{"compound": "Cu3Pt4Mg2", "space_group": "C2/m", "method": "r2SCAN meta-GGA", "V_zz(Mg) [×10²¹ V/m²]": 0.82, "asymmetry parameter of the electric field gradient at Mg": 0.88, "Mg quadrupolar coupling magnitude [MHz]": 3.94, "highest NQR transition frequency for Mg [MHz]": 1.06}
{"compound": "Zr5SnGe2", "space_group": "I4/mcm", "method": "r2SCAN meta-GGA", "Zr–Ge nearest-neighbor distance [Å]": 2.79, "Zr–Sn nearest-neighbor distance [Å]": 3.02}